ordered Hf$_{0.75}$Zr$_{0.25}$S$_{0.5}$Se$_{1.5}$ (P3m1) by r2SCAN+D3(BJ) → ρ 6.585 g/cm³, mean nearest-neighbor separation 2.627 Å, a 3.724 Å, unit-cell edge length c 24.45 Å, average of the 6 shortest interatomic distances from the Zr site 2.626 Å